DFT results

| Compound | Case | Method | Remark | Result |
|---|---|---|---|---|
| polar orthorhombic (Pca21) ZrO2 with Ce on 6.25% of the cation sites | (111) film at -1% biaxial strain, one quasi-random Zr30Ce2O64 cell, single domain, axis 1 the long one and 3 along the polarization as counted from fluorite | LDA | not checked against measurements | piezoelectric constant e33 -2.11 C/m²; piezoelectric constant e31 -0.97 C/m²; piezoelectric constant e32 -1.76 C/m²; piezoelectric constant e15 -0.08 C/m²; piezoelectric constant e24 0.81 C/m² |
| polar orthorhombic HfO$_{2}$ (space group 29) with cation-site La at 12.5% and compensating O vacancies on 3.12% of the O sublattice | (001) film, -2% biaxial strain, Hf$_{28}$La$_{4}$O$_{62}$ SQS cell, single domain, axis 1 = long axis, axis 3 ∥ P (fluorite reference) | r²SCAN | not checked against measurements; the polar phase is strongly distorted | piezoelectric constant e33 0.08 C/m²; piezoelectric constant e31 0.01 C/m²; piezoelectric constant e32 -0.95 C/m²; piezoelectric constant e15 0.31 C/m²; piezoelectric constant e24 0.79 C/m² |
| Er-doped wurtzite AlN with Er on 50% of cation sites | no applied stress, one SQS realization with cell contents Al$_{24}$Er$_{24}$N$_{48}$, uniformly poled (one domain) | PBEsol | not checked against measurements | piezoelectric constant e33 2.74 C/m²; piezoelectric constant e31 -0.70 C/m²; piezoelectric constant e15 -0.22 C/m²; piezoelectric constant e31,f of a clamped film -2.71 C/m² |
| polar orthorhombic (Pca21) HfO2 with Nd on 6.25% of the cation sites and compensating vacancies on 1.56% of the O sites | (001) film at -2% biaxial strain, one quasi-random Hf30Nd2O63 cell, single domain, axis 1 the long one and 3 along the polarization as counted from fluorite | r²SCAN | not checked against measurements | piezoelectric constant e33 -0.82 C/m²; piezoelectric constant e31 -1.02 C/m²; piezoelectric constant e32 -1.54 C/m²; piezoelectric constant e15 -0.08 C/m²; piezoelectric constant e24 0.74 C/m² |
| hexagonal wurtzite Al$_{0.67}$Sc$_{0.33}$N with a cation-site Zn fraction of 4.17% and an anion-site O fraction of 4.17% | no applied stress, one SQS realization with cell contents Al$_{30}$Sc$_{16}$Zn$_{2}$N$_{46}$O$_{2}$, uniformly poled (one domain) | HSE06 | not checked against measurements | piezoelectric constant e33 2.91 C/m²; piezoelectric constant e31 -0.73 C/m²; piezoelectric constant e15 -0.22 C/m²; piezoelectric constant e31,f of a clamped film -2.77 C/m² |
| polar orthorhombic HfO$_{2}$ (space group 29) with cation-site In at 6.25% and compensating O vacancies on 1.56% of the O sublattice | (001) film, +2% biaxial strain, Hf$_{30}$In$_{2}$O$_{63}$ SQS cell, single domain, axis 1 = long axis, axis 3 ∥ P (fluorite reference) | LDA | not checked against measurements | piezoelectric constant e33 -1.78 C/m²; piezoelectric constant e31 -2.05 C/m²; piezoelectric constant e32 -1.38 C/m²; piezoelectric constant e15 -0.32 C/m²; piezoelectric constant e24 0.52 C/m² |
| Be/Ge co-substituted wurtzite AlN with cation-site fractions of 12.5% Be and 12.5% Ge | no applied stress, one SQS realization with cell contents Al$_{36}$Be$_{6}$Ge$_{6}$N$_{48}$, uniformly poled (one domain) | LDA | not checked against measurements | piezoelectric constant e33 1.45 C/m²; piezoelectric constant e31 -0.58 C/m²; piezoelectric constant e15 -0.33 C/m²; piezoelectric constant e31,f of a clamped film -1.00 C/m² |
| wz-Al$_{0.75}$Sc$_{0.25}$N with Si and compensating vacancies on 12.5% and 4.17% of the cation lattice sites, respectively | no applied stress, one SQS realization with cell contents Al$_{28}$Sc$_{12}$Si$_{6}$N$_{48}$, uniformly poled (one domain) | LDA | not checked against measurements | piezoelectric constant e33 2.46 C/m²; piezoelectric constant e31 -0.60 C/m²; piezoelectric constant e15 -0.27 C/m²; piezoelectric constant e31,f of a clamped film -1.86 C/m² |